First-principles data

PBE gives the (0001) surface of hcp Ru [P63/mmc] (6.4 Å film) a density of states within about 0.2 eV of the Fermi level of 0.913 states/eV per atom.
r²SCAN predicts that the (110) surface plane of CsCl-type LaZn [Pm-3m, #221] (t_film = 13.3 Å) has a density of states within about 0.2 eV of the Fermi level of 0.899 states/eV per atom.
PBE predicts that the (100) surface plane of CaBe2Ge2-type LaNi2As2 (t_film = 4.3 Å) has a density of states within about 0.2 eV of the Fermi level of 0.624 states/eV per atom.
r²SCAN+D3(BJ) predicts that a sheet of NaTiWO4 [P3m1] (1 layer) has a density of states within about 0.2 eV of the Fermi level of 0.417 states/eV per atom, a spin polarisation near the Fermi level of 42.39 % and a largest spin moment on one atom of 0.372 μB.
PBEsol gives TiIrSi2 [Pmn21] a density of states within about 0.2 eV of the Fermi level of 0.535 states/eV per atom.
PBEsol gives the (100) surface plane of InAl3As4 [I4/mmm, #139] (t_film = 13.4 Å) a density of states within about 0.2 eV of the Fermi level of 0.522 states/eV per atom.
r²SCAN predicts that the (110) surface plane of LuAuSn [F-43m, #216] (t_film = 7.1 Å) has a density of states within about 0.2 eV of the Fermi level of 0.903 states/eV per atom.
RPBE predicts that WC-type TaC [P-6m2] has a density of states within about 0.2 eV of the Fermi level of 0.807 states/eV per atom and a mean Fermi velocity of 3.743 10⁵ m/s.
PBEsol gives the (100) surface plane of Zr2Si [I4/mcm, #140] (t_film = 13.1 Å) a density of states within about 0.2 eV of the Fermi level of 0.722 states/eV per atom.
LDA gives the (110) surface plane of PbGe [F-43m, #216] (t_film = 13.7 Å) (remark: doubtful) a density of states within about 0.2 eV of the Fermi level of 0.259 states/eV per atom.
LDA gives the (0001) surface plane of rhombohedral Sb [R-3m, #166] (t_film = 7.4 Å) (remark: doubtful: the k-mesh, or the interpolation on it, may be too coarse) a density of states within about 0.2 eV of the Fermi level of 0.099 states/eV per atom.
PBEsol predicts that CoPtGeSi [Pmn21] has a density of states within about 0.2 eV of the Fermi level of 0.221 states/eV per atom.